{"compound": "C6H17AsN2O5", "space_group": "No. 2", "method": "r2SCAN+D3(BJ)", "remark": "doubtful: the cell isn't fully relaxed", "theoretical band gap Eg [eV]": 4.52}
{"compound": "Hg5S3Se2", "space_group": "Cm", "system": "+0.8% uniaxial strain along [010]", "method": "r2SCAN", "theoretical band gap Eg [eV]": 0.00}